Computed values

K2BeCl4 (space group P21/m) was studied in r²SCAN+rVV10, where its electron density-of-states effective mass equals 0.45 m_0, its conduction band effective density of states N_c at 300 K equals 7.5e+18 cm^-3, its energy distance from the lowest conduction band to the next equals 1.37 eV, its hole effective mass equals 1.9 m_0, its DOS effective mass m*_DOS (holes) equals 7.9 m_0 and its effective density of states in the valence band at 300 K equals 5.5e+20 cm^-3.